Simulation summary

Calculations on a neutral Cr-on-Mo antisite in CrMoN2 [Pmm2] (32-atom cell, from the pure elements) with PET-OMat-S (machine-learned potential) yield a formation enthalpy of -0.38 eV.
With DFT-PBEsol, we obtain for a nanosheet of bismuth telluride a harmonic average of the effective mass of holes over crystal directions of 0.833 m₀.